Calculations on the reaction O-H* + HfCpCl3 → O-HfCl3* + CpH (HfCpCl3 = trichloro(cyclopentadienyl)hafnium) at a full inhibitor layer of aniline (bound by aniline + OH* → C6H6N* + H2O; 4.2 per nm²) on a-HfO2 with a surface OH coverage of 6.7 per nm² (at a gas pressure of 10 Pa, in a 1.19 nm² simulation cell) with transition-state theory on ωB97M-V//r²SCAN+rVV10 (remark: not checked against measurements; a surface atom is drawn up, over an unknown barrier; from a constrained structure, not a true saddle; one patch of a glass that a learned potential made; the final products' energy is unknown; the inhibitors move aside, over an unknown barrier; with estimated vibrations) yield a log10 of the net rate per site in s⁻¹ at 150 °C, ignoring competing reactions of -41.9, a log10 of the net rate per site in s⁻¹ at 250 °C, ignoring competing reactions of -34.3 and a log10 of the net rate per site in s⁻¹ at 350 °C, ignoring competing reactions of -29.1. Calculations on H2 adsorbed on amorphous Ta2O5 (4.7 OH per nm²) that has undergone O-H* + MoO2Br2 → O-MoO2Br* + HBr (surface cell area 1.27 nm²) with r²SCAN+rVV10 (remark: one patch of a glass that a learned potential made; the precursor's own reaction is doubtful; the reference surface relaxed to a lower form; the slab has a lower form) yield a difference in cell dipole moment, after minus before adsorption (positive if its positive end points outward) of 0.00 e Å, a ZPE correction to the adsorption energy of 0.04 eV and an entropy change on adsorption (harmonic approximation, 250 °C, 1 bar) of -66 J/(mol K). With transition-state theory on r²SCAN+rVV10, we obtain for the reaction Mo(CO)6 → Mo(CO)5* + CO* at a full inhibitor layer of ethanol (bound by EtOH → C2H5O* + ½ H2; 6.7 per nm²) on clean (100)-oriented TiN surface (at a gas pressure of 10 Pa, in a 1.78 nm² simulation cell) (remark: not checked against measurements; from a constrained structure, not a true saddle; its electronic state is in doubt; the product can fall back, so it assumes a further step that takes 1 s; with estimated vibrations) a log10 of the net rate per site in s⁻¹ at 150 °C, ignoring competing reactions of -20.9, a log10 of the net rate per site in s⁻¹ at 250 °C, ignoring competing reactions of -19.8 and a log10 of the net rate per site in s⁻¹ at 350 °C, ignoring competing reactions of -19.2. With r²SCAN+rVV10, we obtain for H2 adsorbed on a full inhibitor layer of ethanol (bound by EtOH + OH* → C2H5O* + H2O; 3.4 per nm²) on amorphous MoO3 with an OH density of 4.1 nm⁻², as a model of native Mo oxide (surface cell area 1.46 nm²) (remark: this method missed its lab check on layers' densities and losses; one patch of a glass that a learned potential made) an adsorption energy of the intact molecule, negative when bound of -0.15 eV. With transition-state theory on rev-vdW-DF2//r²SCAN+rVV10, we obtain for the reaction C6H9* + H2O → BuCCH + OH* at a full inhibitor layer of 1-hexyne (bound by BuCCH → C6H9* + ½ H2; 6.3 per nm²) on bare Ru(0001) (1.57 nm² cell, gas at 10 Pa) (remark: r2SCAN+rVV10 missed its lab check on layers' densities and losses; a higher saddle may lie on the way; a lower path may exist; other bonds change too; the loss may only thin the layer) a log10 of the net rate per site in s⁻¹ at 150 °C, ignoring competing reactions of -16.5, a log10 of the net rate per site in s⁻¹ at 250 °C, ignoring competing reactions of -11.6, a log10 of the net rate per site in s⁻¹ at 350 °C, ignoring competing reactions of -8.7 and a log10 of the net rate per site in s⁻¹ at 450 °C, ignoring competing reactions of -7.2. With optB88-vdW//r²SCAN+rVV10, we obtain for the reaction SiH3(NSi2H6) → SiH3* + NSi2H6* at a full inhibitor layer of aniline (bound by aniline → C6H6N* + ½ H2; 5.4 per nm²), less one molecule per cell, on clean Cu(111) surface (surface cell area 1.48 nm²) (remark: not checked against measurements; the inhibitors move aside, over an unknown barrier) a transition-state energy relative to the separated reactants of 0.99 eV, a barrier height measured from the adsorbed state of 1.50 eV and a change in transition-state energy on inhibition, inhibited minus uninhibited, most favourable site on each surface of 0.42 eV. Calculations on dicarbonyl(cyclopentadienyl)cobalt adsorbed on a full inhibitor layer of (dimethylamino)trimethylsilane (bound by SiMe3(NMe2) → SiC5H14N* + ½ H2; 2.0 per nm²), less one molecule per cell, on clean Co(0001) surface (surface cell area 1.47 nm²) with r²SCAN+rVV10 (remark: not checked against measurements) yield an adsorption energy of the intact molecule, negative when bound of -2.80 eV. With transition-state theory on rev-vdW-DF2//r²SCAN+rVV10, we obtain for tris(acetylacetonato)ruthenium adsorbed on amorphous-like RuO2 layer on Ru(0001) with 3.8 surface OH per nm² (modelling Ru's native oxide) (at a gas pressure of 10 Pa, in a 1.57 nm² simulation cell) (remark: not checked against measurements; its electronic state is in doubt; one patch of a glass that a learned potential made) a common logarithm of the fraction of sites occupied by the intact molecule at equilibrium at 250 °C, disregarding reactions of -4.7.